DFT results

SrCaCd2Sn2 in P3m1, on the lattice of SrCaZn2Sn2 | GGA-PBEsol | DOS near EF (about ±0.2 eV): 0.092 states/eV per atom